Calculated properties

InGaS2 (P-6m2) / GW (G0W0@PBE) / calculated direct gap Eg,dir: 1.933 eV
Ge4SSe2Te (Pm), +3.6% uniaxial strain along [100] / rSCAN / calculated direct gap Eg,dir: 0.979 eV